{"compound": "Ca5VP4", "space_group": "C2/m", "method": "r²SCAN", "ρ_calc [g/cc]": 2.61, "energy relative to competing phases [meV/atom]": 77, "cohesive energy per atom [eV per atom]": 4.06, "density of states at the Fermi energy [per eV per atom]": 0.12}
{"compound": "ordered In0.5Ga1.5Se3", "space_group": "P31", "method": "r2SCAN+rVV10", "ρ_calc [g/cc]": 5.14, "energy relative to competing phases [meV/atom]": 13, "cohesive energy per atom [eV per atom]": 3.48}